Calculated properties

Compound & Symmetry & System & Functional & Remark & Result \\
\hline
trigonal GeSi₂C₂Sn & P3m1, no. 156 & (112̄0) face, 7.1 Å thick layer & PBE+D3 & - & ionization potential (IP) 4.2 eV \\
monoclinic W₂MoSi₃Ge₃ & C2, no. 5 & - & PBE0 & doubtful: it includes the strain energy of another functional's geometry & energy of mixing ΔE_mix (reference states: W₂MoSi₆ and W₂MoGe₆, both in space group C222) 29.18 meV/atom \\